Simulation summary

Crystal & System & Theory & Remark & C_Q (e²qQ/h) of ¹⁷O [MHz] \\
\hline
InGaZnO4 quenched into the amorphous state at 270 K ps⁻¹ & O atom (bonded to 2 In and 1 Zn; 3.11 Å from the defect) at interstitial H (charge -1; as H on metal; nearest metals In at 1.8 Å, In at 2.8 Å, Zn at 3.1 Å, Ga at 3.1 Å and Zn at 3.3 Å) & LAK on r²SCAN geometries & such values missed their lab check; a learned potential made the glass; usually not the lowest form at this charge; the sign means little, as η is near 1 & -4.94 \\